Task: estimate the r2SCAN+rVV10 result for Hf3SnSe8 [P-3m1].
Answer: volume 25.7 Å³/atom

Q: What does PBEsol give for tetragonal PbSn3Se2S2 [#123] (remark: doubtful: the cell and its end members may not have kept one structure)?
A: The energy of mixing from Sn3PbSe4 and Sn3PbS4 in the Pm-3m structure is 17.11 meV/atom.

Q: What does PET-OMat-S (machine-learned potential) give for rhombohedral ordered In0.2Ga0.8As [#160]?
A: The formation energy is -0.29 eV/atom.

Task: estimate the PET-OMat-S+D3(BJ) (machine-learned potential) result for the (0001) hexagonal Gd2O3 surface (slab thickness = 17.5 Å).
Answer: surface energy 1.07 J/m2

Task: estimate the PBEsol result for monoclinic Pt2CoRh [#12].
Answer: lowest optical phonon at the zone centre (negative if imaginary) 109.5 cm⁻¹

Task: estimate the PBE+D3(BJ) result for a two-dimensional (2D) nanosheet of orthorhombic Sb2Se3 [#62] (layer count 1).
Answer: cleavage energy 0.55 J/m2

Task: estimate the LDA result for the (101) surface of ε-TiH2 [I4/mmm] (10.1 Å film).
Answer: density of states within about 0.2 eV of the Fermi level 0.540 states/eV per atom

Task: estimate the WC result for trigonal Co2Mn [#164].
Answer: density of states at the Fermi level 1.540 states/eV per atom and mean Fermi velocity 2.933 10⁵ m/s

Task: estimate the AM05 result for InGa5P5As [P3m1].
Answer: theoretical widest gap near the Fermi level 0.727 eV and theoretical gap between filled and empty levels 0.727 eV

Q: What does r2SCAN give for a Ge-for-Si substitution (site 4 of 4) in orthorhombic TaTiSi4 [#38] (x_Ge = 12.5%)?
A: The lattice constant a is 3.595 Å, the lattice constant b is 3.553 Å, the lattice constant c is 13.80 Å, the mean distance from the doped site to its 8 nearest neighbours is 2.613 Å and the change in volume per atom is 1.629 %.

Q: What does PBE give for orthorhombic Sn2AgCu2Co3 [#25]?
A: The density of states within about 0.4 eV of the Fermi level is 0.918 states/eV per atom, the spin polarisation near the Fermi level is -46.76 % and the largest spin moment on one atom is 1.260 μB.

Task: estimate the PBEsol result for Pb2MoWO8 [I-4].
Answer: longitudinal speed of sound in a polycrystal 3.766 km/s, transverse speed of sound in a polycrystal 1.838 km/s and elastic Debye temperature 250.7 K

Q: What does PBE give for the (11-20) hexagonal ScY surface [#187] (slab thickness = 13.8 Å)?
A: The work function is 2.22 eV.

Q: What does r2SCAN give for a neutral vacant Rh site in tetragonal RhLi4H4 [#87] (36 atoms per supercell)?
A: The density of states within about 0.4 eV of the Fermi level is 0.111 states/eV per atom.

Q: What does MACE-MPA-0 (machine-learned potential) give for the (110) cubic AlCoCr2 surface [#216] (slab thickness = 8.1 Å)?
A: The surface energy is 2.10 J/m2.

Task: estimate the PBEsol+D3(BJ) result for the (010) orthorhombic GaLi2 surface [#63] (slab thickness = 18.7 Å).
Answer: surface energy 1.68 J/m2

Task: estimate the PET-MAD-S 1.6 (machine-learned potential) result for orthorhombic ordered Sn0.125Si0.375Ge0.5 [#38].
Answer: volume 23.1 Å³/atom

Task: estimate the PBE result for the (001) tetragonal ordered Mg0.5Zn0.5O surface [#141] (slab thickness = 4.3 Å).
Answer: electron affinity 3.45 eV

Q: What does EAM (force field) give for the (0001) rhombohedral ordered W0.75Mo0.25 surface [#166] (slab thickness = 4.6 Å)?
A: The surface energy is 3.20 J/m2.

Q: What does r2SCAN+rVV10 give for the (010) orthorhombic ordered Mo0.75W0.25Si2 surface [#71] (slab thickness = 3.9 Å)?
A: The density of states within about 0.2 eV of the Fermi level is 1.024 states/eV per atom.

Q: What does r2SCAN give for a P-for-Se substitution (site 2 of 4) in rhombohedral Al2Se3 [#146] (1/24 substitution)?
A: The lattice constant a is 6.675 Å, the lattice constant c is 19.28 Å, the mean distance from the doped site to its 4 nearest neighbours is 2.407 Å and the change in volume per atom is -0.833 %.

Q: What does PET-MAD-S 1.6 (machine-learned potential) give for the (110) tetragonal WNbTaC3 surface [#107] (slab thickness = 6.6 Å)?
A: The surface energy is 1.23 J/m2.

Task: estimate the WC result for the (11-20) trigonal ordered Cd0.5Zn0.5S surface [#156] (slab thickness = 7.9 Å).
Answer: ionization potential 6.12 eV

Q: What does PBE give for a neutral vacant As site (site 4 of 5) in monoclinic Al2Ga5P2As5 [#8] (pure-element reservoirs, 42-atom supercell)?
A: The formation energy is 2.97 eV.